DFT results

| Crystal | Space group | System | Theory | Remark | Result |
|---|---|---|---|---|---|
| hexagonal Al3Ru | P63/mmc | +2% biaxial strain in the (11-20) plane, other dimensions held | DFT-r2SCAN | - | average nearest-neighbor distance 2.558 Å; distance from ruthenium to the closest atom in its first coordination shell 2.448 Å; longest center-to-vertex distance in the Ru coordination polyhedron 2.853 Å |
| PbCd2Se2Te | P3m1 | on the lattice of PbSn2Se2Te | DFT-r2SCAN | doubtful | average nearest-neighbor distance 2.857 Å |
| tetragonal Ga2AuNiZn4 | P4/mmm | on the lattice of Zn4NiCuGa2 | DFT-r2SCAN | - | average nearest-neighbor distance 2.491 Å; average distance from the Au site to its 10 nearest neighbors 2.654 Å |
| InGa5P2As4 | Pm | +2.4% biaxial strain in the (001) plane, other dimensions held | DFT-HSE06 | - | average nearest-neighbor distance 2.460 Å; distance from phosphorus to the closest atom in its first coordination shell 2.397 Å; longest center-to-vertex distance in the P coordination polyhedron 2.571 Å |
| Cu4ZnGa3 | R-3m | on the lattice of Co4ZnGa3 | DFT-r2SCAN | - | average nearest-neighbor distance 2.442 Å; average Cu-site bond length (first coordination sphere) 2.562 Å |
| Be6CdHgSe8 | F-43m | on the lattice of Be6CdHgS8 | DFT-HSE06 | - | average nearest-neighbor distance 2.193 Å; average Se-site bond length (first coordination sphere) 2.197 Å |
| orthorhombic Ag3Cu2Mn3 | Immm | on the lattice of Mn3Cu2Zn3 | DFT-r2SCAN | - | average nearest-neighbor distance 2.582 Å; average distance from the Ag site to its 12 nearest neighbors 2.703 Å |
| Y3Au2Ag3 | P-62m | +3% uniaxial strain along [11-20], other dimensions held | DFT-r2SCAN | - | average nearest-neighbor distance 2.956 Å; distance from yttrium to the closest atom in its first coordination shell 2.967 Å; longest center-to-vertex distance in the Y coordination polyhedron 3.435 Å |
| monoclinic AlInCl6 | C2 | +1.5% uniaxial strain along [100], other dimensions held | HSE06+D3 | - | average nearest-neighbor distance 2.356 Å; distance from aluminum to the closest atom in its first coordination shell 2.331 Å; longest center-to-vertex distance in the Al coordination polyhedron 2.336 Å |
| AgC4N3 | Ima2 | +1.6% biaxial strain in the (010) plane, other dimensions held | r²SCAN+D3(BJ) | - | average nearest-neighbor distance 1.317 Å; distance from silver to the closest atom in its first coordination shell 2.141 Å; longest center-to-vertex distance in the Ag coordination polyhedron 2.250 Å |
| D024 Pt3Ti | - | +1.12% shear strain between [0001] and [11-20] | DFT-r2SCAN | - | average nearest-neighbor distance 2.759 Å; distance from titanium to the closest atom in its first coordination shell 2.757 Å; longest center-to-vertex distance in the Ti coordination polyhedron 2.790 Å |
| tetragonal Pd2Ir | I4/mmm | on the lattice of CoPd2 | DFT-r2SCAN | - | average nearest-neighbor distance 2.672 Å; average distance from the Ir site to its 12 nearest neighbors 2.684 Å |